Q: What does r2SCAN+rVV10 give for an atomically thin sheet of TiSTe (R3̄m, no. 166) (3-layer)?
A: The density of electronic states g(E) within roughly 0.2 eV on either side of the Fermi level is 0.399 states/eV per atom.

Task: estimate the GGA-PBEsol result for MnCo₂ (Cmcm, no. 63).
Answer: E_form -0.03 eV per atom

Q: What does Stillinger-Weber (force field) give for Cd₃Hg₃SeTe₅ (P3m1, no. 156)?
A: The shear modulus (VRH average) is 17.67 GPa, the Hill-averaged Young's modulus is 46.73 GPa, the elastic tensor component C11 is 69.13 GPa, the elastic tensor component C12 is 33.12 GPa, the elastic tensor component C13 is 29.51 GPa and the elastic tensor component C33 is 71.46 GPa.

Q: What does GGA-PBEsol give for Sc₂FeSi₂ (C2/m, no. 12)?
A: The density of electronic states g(E) within roughly 0.2 eV on either side of the Fermi level is 0.670 states/eV per atom.

Q: What does r2SCAN+D3(BJ)-ATM give for a substitutional carbon impurity at the sulfur site in luzonite Cu₃AsS₄ (1-in-16 replacement) (remark: doubtful: it includes the strain energy of another functional's geometry)?
A: The energy of substitution is 3.55 eV.

Task: estimate the r2SCAN+rVV10 result for Ba₂CoZnN (P4/mmm, no. 123).
Answer: density of electronic states g(E) within roughly 0.4 eV on either side of the Fermi level 0.595 states/eV per atom

Task: estimate the r²SCAN result for a substitutional platinum impurity at the germanium site in germanium diselenide (GeSe₂) (I4̄2d, no. 122) (1-in-16 replacement).
Answer: net μ_spin per cell 2 Bohr magnetons and maximum local spin moment 0.514 Bohr magnetons

Q: What does r²SCAN give for the (100) surface of CaPdBi (Pnma) (14.8 Å film)?
A: The workfunction is 3.96 eV.